Calculated properties

monoclinic lanthanum diselenide in C2/m, arsenic on the selenium site (next to 4 La and 1 Se), 1 in 16 / r²SCAN+D3(BJ)-ATM / total spin magnetic moment of the cell 1 μB / largest on-site spin moment 0.300 μB
tetragonal sodium indium bromide (Na₄InBr₅) in I4/m / r²SCAN+rVV10 / formation energy -1.7 eV per atom
Hf3Ir2RhAl3 in P-62m, (10-10) surface, 12.4 Å film / r2SCAN meta-GGA / mean distance to the closest neighbouring atom 2.611 Å / film thickness t from the outermost nuclear positions 10.73 Å / closest atom–atom distance 2.513 Å
cubic Nb₃Au intermetallic in Pm-3n, calcium on the gold site, 1 in 8 / r²SCAN+SOC / substitutional energy 3.7 eV